Simulation summary

With DFT-r2SCAN, we obtain for orthorhombic UCrSe3 (Pnma) an elastic constant (C11) of 133 GPa, an elastic constant (C12) of 61.8 GPa, an elastic constant (C13) of 54.0 GPa, an elastic constant (C22) of 114 GPa, an elastic constant (C23) of 45.3 GPa and an elastic constant (C33) of 89.6 GPa.
Calculations on orthorhombic SnGa2La6 (Immm) with DFT-r2SCAN yield an elastic constant (C11) of 57.3 GPa, an elastic constant (C12) of 21.7 GPa, an elastic constant (C13) of 39.9 GPa, an elastic constant (C22) of 55.0 GPa, an elastic constant (C23) of 23.0 GPa and an elastic constant (C33) of 51.7 GPa.
With DFT-r2SCAN, we obtain for ThCd3 (P63/mmc) an elastic constant (C11) of 94.5 GPa, an elastic constant (C12) of 70.6 GPa, an elastic constant (C13) of 51.4 GPa, an elastic constant (C33) of 124 GPa and an elastic constant (C44) of 26.2 GPa.
With DFT-r2SCAN, we obtain for tetragonal GaZn6Cu (P4/mmm) (remark: elastically unstable) an elastic constant (C11) of 140 GPa, an elastic constant (C12) of 71.6 GPa, an elastic constant (C13) of 67.2 GPa, an elastic constant (C33) of 141 GPa, an elastic constant (C44) of -13.9 GPa and an elastic constant (C66) of 0.4 GPa.